Simulation summary

| formula | case | functional | remark | oxygen-17 quadrupolar coupling C_Q [MHz] |
|---|---|---|---|---|
| low-density a-InGaZnO4 (ρ = 4.75 g/cm³) | O atom (bonded to 2 Ga and 1 Zn at 1.80 to 2.06 Å), non-defective cell, melt-quench realization 3 | r2SCAN with semicore states | such values missed their lab check; a learned potential made the glass; the sign means little, as η is near 1 | -4.12 |